First-principles data

Within HISS, C_Si–H complex near the SiO2/4H-SiC(11-20) interface (4H-SiC side, 2.3 Å from interface no. 1) (remark: one site in one model; not checked against measurements) is found to have an Eb(H) at constant q = 0 (vs. free H atom, Eb > 0 means bound) of 2.07 eV, an energy gain on capture of a neutral H atom from vacuum (Fermi level at the centre of the 4H-SiC gap, positive if exothermic) of 2.07 eV and a H removal energy referenced to the free atom at EF = Ev + Eg of 4H-SiC (positive if bound) of 2.58 eV.
Within DFT (r2SCAN), N on O's site with added H near the interface of amorphous SiO2 on amorphous InGaZnO4 (model 2) (6.4 Å into the amorphous InGaZnO4 from interface 1) (remark: one site in one model; includes a wider rearrangement of the stack; an unsure charge correction; its depth differs with its charge; not checked against measurements) is found to have an Eb(H) at constant q = +5 (vs. free H atom, Eb > 0 means bound) of 4.38 eV and an energy released on binding a free H atom, with the Fermi level at the valence-band maximum of amorphous InGaZnO4 of 4.38 eV.
defect complex of C_O and H near the interface of amorphous Al2O3 on amorphous InGaZn4O7 (depth in a-InGaZn4O7 = 1.9 Å, relative to interface 1) was studied in HISS (remark: one site in one model; includes a wider rearrangement of the stack; the passivant doesn't stay bonded at the defect; its depth differs with its charge; not checked against measurements), where its Eb(H) at constant q = +2 (vs. free H atom, Eb > 0 means bound) equals 2.25 eV.
W on Ga's site with added H near the interface of amorphous SiO2 on β-Ga2O3(-201) (depth 2.6 Å in β-Ga2O3 (from interface 1)) was studied in DFT (r2SCAN) (remark: one site in one model; includes a wider rearrangement of the stack; not checked against measurements), where its Eb(H) at constant q = 0 (vs. free H atom, Eb > 0 means bound) equals 2.16 eV.
a Si vacancy with added H near the interface of SiO2 on Si(001) (model 3) (3.4 angstroms inside the silicon from interface 1) was studied in DFT (r2SCAN) (remark: one site in one model; includes a wider rearrangement of the stack; its rebonding leaves an atom further out short of a bond; not checked against measurements), where its Eb(H) at constant q = -1 (vs. free H atom, Eb > 0 means bound) equals 3.13 eV and its binding energy relative to an isolated H atom with the Fermi level at the Si conduction band minimum (positive = bound) equals 3.13 eV.
Within hybrid DFT (HSE06), N on O's site with added H near the interface of amorphous Al2O3 on bixbyite In2O3(001) (7.2 Å into the bixbyite In2O3 from interface 1) (remark: one site in one model; the defect moves or rebonds away from this site; an unsure charge correction; the passivant doesn't stay bonded at the defect; a nearby site is lower; a lower state of another sort isn't counted; not checked against measurements) is found to have an Eb(H) at constant q = +4 (vs. free H atom, Eb > 0 means bound) of 3.22 eV.
Within hybrid DFT (HSE06), defect complex of C_O and H near the interface of amorphous HfO2 on amorphous In3GaZn2O8 (depth in a-In3GaZn2O8 = 6.4 Å, relative to interface 2) (remark: one site in one model; includes a wider rearrangement of the stack; the passivant doesn't stay bonded at the defect; not checked against measurements) is found to have an Eb(H) at constant q = +6 (vs. free H atom, Eb > 0 means bound) of 1.66 eV, an Eb(H) at constant q = +5 (vs. free H atom, Eb > 0 means bound) of 4.73 eV, an energy released on binding a free H atom, with the Fermi level at the valence-band maximum of amorphous In3GaZn2O8 of 5.58 eV, an E_bind of H (isolated-atom reference, positive = stable against loss of the atom), EF at mid-gap of amorphous In3GaZn2O8 of 4.45 eV and a binding energy of H relative to a free H atom (positive if bound), Fermi level at the CBM of amorphous In3GaZn2O8 of 3.27 eV.
Within hybrid DFT (HSE06), S on N's site with added H near the interface of Al2O3 on GaN(0001) (d = 4.1 Å into GaN, interface 1: Ga-polar GaN(0001)/Al2O3) (remark: one site in one model; not checked against measurements) is found to have an Eb(H) at constant q = +1 (vs. free H atom, Eb > 0 means bound) of -0.48 eV and an E_bind(H) (isolated-atom reference, exothermic positive, EF = E_CBM of GaN) of 1.15 eV.
Within DFT (r2SCAN), a Si vacancy with added H near the interface of SiO2 on Si0.75Ge0.25(001) strained to Si (3.5 Å from interface 1 on the Si0.75Ge0.25 side) (remark: one site in one model; a nearby site is lower; a lower state of another sort isn't counted; the defect moves or rebonds away from this site; not checked against measurements) is found to have an Eb(H) at constant q = +1 (vs. free H atom, Eb > 0 means bound) of 3.58 eV and an E_bind(H) (isolated-atom reference, exothermic positive, EF = E_CBM of Si0.75Ge0.25) of 3.55 eV.
Within HISS, defect complex of N_O and H near the interface of amorphous Al2O3 on amorphous InGaZnO4 (depth in a-InGaZnO4 = 6.5 Å, relative to interface 1) (remark: one site in one model; includes a wider rearrangement of the stack; the passivant doesn't stay bonded at the defect; an unsure charge correction; not checked against measurements) is found to have an Eb(H) at constant q = +4 (vs. free H atom, Eb > 0 means bound) of 4.26 eV.
W on Ga's site with added H near the interface of amorphous Al2O3 on β-Ga2O3(-201) (0.3 Å into the β-Ga2O3 from interface 1) was studied in hybrid DFT (HSE06) (remark: one site in one model; the passivant doesn't stay bonded at the defect; not checked against measurements), where its Eb(H) at constant q = +3 (vs. free H atom, Eb > 0 means bound) equals 2.56 eV, its Eb(H) at constant q = +2 (vs. free H atom, Eb > 0 means bound) equals 1.85 eV, its binding energy (positive if bound) relative to a free H atom (Fermi level at the VBM of β-Ga2O3) equals 5.24 eV and its binding energy (positive if bound) relative to a free H atom (Fermi level at mid-gap of β-Ga2O3) equals 3.14 eV.
Within HISS, an N vacancy with added H near the interface of Si3N4 on the polar faces of GaN (5.1 Å into the amorphous Si3N4 from interface 1, the Ga face, (0001), of GaN against Si3N4) (remark: one site in one model; includes a wider rearrangement of the stack; the carrier is trapped on other atoms nearby; the passivant doesn't stay bonded at the defect; its rebonding leaves an atom further out short of a bond; its depth differs with its charge; not checked against measurements) is found to have an Eb(H) at constant q = +2 (vs. free H atom, Eb > 0 means bound) of 4.84 eV.